Simulation summary

| Compound | Symmetry | System | Functional | Remark | Substitutional energy [eV] |
|---|---|---|---|---|---|
| SrCaZnAs2 (strontium calcium zinc arsenide) | Cmc2_1, no. 36 | S atom occupying an As lattice site (SAs) (6-fold site), 1 out of 12 | r2SCAN meta-GGA | doubtful | -0.2 |
| Zr5ZnSn3 | P63/mcm | Ga substituting for Zn, 1 in 4 | r²SCAN+SOC | doubtful: it includes the strain energy of another functional's geometry | -0.8 |
| Sc2GaAlN4 (scandium gallium aluminum nitride) | Pm, no. 6 | B atom occupying a Ga lattice site (BGa), 1 out of 4 | MACE-MPA-0+D3(BJ) (machine-learned potential) | - | 0.6 |
| intermetallic HfPtNi4 | F-43m, no. 216 | Au atom occupying a Pt lattice site (AuPt), 1 out of 4 | HSE06 hybrid DFT | - | 0.5 |
| AlPS3Se | P1, no. 1 | As atom occupying a S lattice site (AsS) (site 2 of 3), 1 out of 18 | HSE06 hybrid DFT | - | 1.9 |
| Pd3Pt2NiGe3 (palladium platinum nickel germanide) | Pm, no. 6 | Zn atom occupying a Pt lattice site (ZnPt) (4-fold site), 1 out of 8 | r2SCAN meta-GGA | - | 1.0 |
| intermetallic Y3Rh2NiIn3 | P31m, no. 157 | Sc atom occupying an Y lattice site (ScY), 1 out of 9 | BEEF-vdW | doubtful: it includes the strain energy of another functional's geometry | 0.3 |
| famatinite-type AsCu3Se4 | - | Ru atom occupying a Cu lattice site (RuCu) (site 2 of 2), 1 out of 12 | HSE06 hybrid DFT | - | 1.7 |
| Ag2GeRb2S4 | C2/c, no. 15 | Cd atom occupying an Ag lattice site (CdAg) (site 1 of 2), 1 out of 8 | HSE06 hybrid DFT | doubtful: it includes the strain energy of another functional's geometry | 1.1 |
| TiV2N (titanium vanadium nitride) | P4/nmm, no. 129 | Zr atom occupying a Ti lattice site (Zr_Ti), 1 out of 8 | r2SCAN meta-GGA | - | 0.4 |
| InGaAl2N4 | P-42c | Mg substituting for In, 1 in 4 | PBEsol+D3(BJ) | doubtful: it includes the strain energy of another functional's geometry | 0.1 |
| RhP3 | Im-3 | Ag substituting for Rh, 1 in 8 | OFR2 | doubtful: it includes the strain energy of another functional's geometry | 4.0 |